Computed values

- Ta4CN (P-3m1, no. 164), anion: N: r2SCAN+rVV10 ΔE_hydrolysis (to NH3) -1.01 eV per H₂O